With HSE, we obtain for IrRuSr8O12 in R-3, #148 a total magnetic moment per atom of 0.14 μ_B/atom.